Simulation summary

Compound; Case; Method; Remark; Result
clean (0001) surface of ruthenium; "RuO4 adsorbed on a full inhibitor layer of butyltrihydroxysilane (bound by Si(nBu)(OH)3 → SiC4H11O3* + ½ H2; 5.1 per nm²), A = 1.57 nm², P = 10 Pa"; transition-state theory on optB88-vdW//r2SCAN+rVV10; "not checked against measurements; the adsorbed precursor is ionized, so this holds only at about one per cell; with estimated vibrations"; log10 of the equilibrium fractional coverage of the molecular (non-dissociated) precursor state at 250 °C, ignoring its reactions -3.2
a-HfO2 (F coverage: 6.7 nm⁻²); tricarbonyl(trimethylenemethane)ruthenium adsorbed, A = 1.19 nm², P = 10 Pa; transition-state theory on r2SCAN+rVV10; "not checked against measurements; one patch of a glass that a learned potential made; the slab has a lower form"; log10 of the equilibrium fractional coverage of the molecular (non-dissociated) precursor state at 250 °C, ignoring its reactions -4.2
bare TiN(100); tris(acetylacetonato)iridium adsorbed, 1.78 nm² cell, gas at 10 Pa; transition-state theory on rev-vdW-DF2//r2SCAN+rVV10; "not checked against measurements; the adsorbed molecule has a nearly broken bond"; log10 of the equilibrium fractional coverage of the molecular (non-dissociated) precursor state at 250 °C, ignoring its reactions 0.0
amorphous MoO3 with 4.1 OH/nm² (model of the native oxide on Mo); "tetrakis(dimethylamido)hafnium adsorbed on a full inhibitor layer of 3-hexyne (bound by hexyne + H* → C6H11*; 2.7 per nm²), less one molecule per cell,, A = 1.46 nm², P = 10 Pa"; transition-state theory on r2SCAN+rVV10; "not checked against measurements; one patch of a glass that a learned potential made; with estimated vibrations"; log10 of the equilibrium fractional coverage of the molecular (non-dissociated) precursor state at 250 °C, ignoring its reactions -5.7
amorphous Al2O3 with 7.2×10¹⁴ OH/cm²; "bis(acetylacetonato)dioxomolybdenum adsorbed on a full inhibitor layer of acetic acid (bound by AcOH + OH* → C2H3O2* + H2O; 5.4 per nm²), A = 1.11 nm², P = 10 Pa"; transition-state theory on r2SCAN+rVV10; "not checked against measurements; crowded by its periodic images; one patch of a glass that a learned potential made; the reference layer relaxed to a lower form; the slab has a lower form; with estimated vibrations"; log10 of the equilibrium fractional coverage of the molecular (non-dissociated) precursor state at 250 °C, ignoring its reactions -6.0
amorphous TiO2 with 4.1 OH per nm², carrying the product of Ru(acac)2(CO)2 → Ru(acac)2(CO)* + CO; H2 adsorbed, A = 1.46 nm², P = 10 Pa; transition-state theory on r2SCAN+rVV10; "not checked against measurements; one patch of a glass that a learned potential made"; log10 of the equilibrium fractional coverage of the molecular (non-dissociated) precursor state at 250 °C, ignoring its reactions -8.1
amorphous Ta2O5 with 4.7×10¹⁴ OH/cm²; (1,3-cyclohexadiene)(p-cymene)ruthenium adsorbed, A = 1.27 nm², P = 10 Pa; transition-state theory on HSE06-D3(BJ)//r2SCAN+rVV10; "not checked against measurements; one patch of a glass that a learned potential made; the slab has a lower form"; log10 of the equilibrium fractional coverage of the molecular (non-dissociated) precursor state at 250 °C, ignoring its reactions -0.1
hydroxylated hexagonal La2O3(0001), with 10.0 OH per nm²; MoO2Cl2 adsorbed, 1.20 nm² cell, gas at 10 Pa; transition-state theory on optB88-vdW//r2SCAN+rVV10; "not checked against measurements; includes a surface proton's move; the slab has a lower form; the surface has many forms, and lower ones may exist"; log10 of the equilibrium fractional coverage of the molecular (non-dissociated) precursor state at 250 °C, ignoring its reactions 0.0
clean (111) surface of copper; "HfCl4 adsorbed on a full inhibitor layer of 1-hexene (bound by BuCHCH2 → C6H11* + ½ H2; 2.7 per nm²), A = 1.48 nm², P = 10 Pa"; transition-state theory on rev-vdW-DF2//r2SCAN+rVV10; "not checked against measurements; with estimated vibrations"; log10 of the equilibrium fractional coverage of the molecular (non-dissociated) precursor state at 250 °C, ignoring its reactions -8.5
(110) face of tungsten with a half monolayer of atomic oxygen adsorbed in threefold hollow positions (2×1 periodicity); "HfCl4 adsorbed on a full inhibitor layer of butanethiol (bound by BuSH → C4H9S* + ½ H2; 5.3 per nm²), A = 1.70 nm², P = 10 Pa"; transition-state theory on optB88-vdW//r2SCAN+rVV10; "not checked against measurements; with estimated vibrations"; log10 of the equilibrium fractional coverage of the molecular (non-dissociated) precursor state at 250 °C, ignoring its reactions -8.6
hydroxyl-covered wurtzite ZnO(0001) (bridging OH coverage 5.6 nm⁻²); Mo(CO)6 adsorbed, A = 1.08 nm², P = 10 Pa; transition-state theory on r2SCAN+rVV10; "not checked against measurements; the polar slab has an unscreened field"; log10 of the equilibrium fractional coverage of the molecular (non-dissociated) precursor state at 250 °C, ignoring its reactions -8.1
bare Mo(110); "AlCl3 adsorbed on a full inhibitor layer of butanethiol (bound by BuSH → C4H9S* + ½ H2; 5.9 per nm²), 1.54 nm² cell, gas at 10 Pa"; transition-state theory on r2SCAN+rVV10; "not checked against measurements; with estimated vibrations"; log10 of the equilibrium fractional coverage of the molecular (non-dissociated) precursor state at 250 °C, ignoring its reactions -7.8
amorphous Si3N4 with F and NH surface densities of 4.3 and 4.3 nm⁻², respectively; methoxo(methyl)bis(methylcyclopentadienyl)hafnium adsorbed, A = 1.16 nm², P = 10 Pa; transition-state theory on HSE06-D3(BJ)//r2SCAN+rVV10; "not checked against measurements; one patch of a glass that a learned potential made; the slab has a lower form"; log10 of the equilibrium fractional coverage of the molecular (non-dissociated) precursor state at 250 °C, ignoring its reactions -4.7
dimerized Si(100)-(2×1) slab bearing one OH per dimer along one side of the row and one H per dimer along the other; "MoCl5 adsorbed on a full inhibitor layer of (dimethylamino)trimethylsilane (bound by SiMe3(NMe2) + H* → SiC3H9* + C2H7N; 3.4 per nm²), A = 1.18 nm², P = 10 Pa"; transition-state theory on HSE06-D3(BJ)//r2SCAN+rVV10; "not checked against measurements; its electronic state is in doubt; with estimated vibrations"; log10 of the equilibrium fractional coverage of the molecular (non-dissociated) precursor state at 400 °C, ignoring its reactions -8.9
bare Pt(111); "MoCl5 adsorbed on a full inhibitor layer of butanethiol (bound by BuSH → C4H9S* + ½ H2; 5.4 per nm²), 1.67 nm² cell, gas at 10 Pa"; transition-state theory on optB88-vdW//r2SCAN+rVV10; "not checked against measurements; each molecule is taken to wait as the bound ion; the adsorbed precursor is ionized, so this holds only at about one per cell; with estimated vibrations"; log10 of the equilibrium fractional coverage of the molecular (non-dissociated) precursor state at 400 °C, ignoring its reactions -3.5
clean C54-TiSi2(001) surface; "tetrakis(dimethylamido)hafnium adsorbed on a full inhibitor layer of ethanol (bound by EtOH → C2H5O* + H*; 5.1 per nm²), less one molecule per cell,, A = 1.57 nm², P = 10 Pa"; transition-state theory on rev-vdW-DF2//r2SCAN+rVV10; "not checked against measurements; the slab has a lower form; with estimated vibrations"; log10 of the equilibrium fractional coverage of the molecular (non-dissociated) precursor state at 250 °C, ignoring its reactions -9.2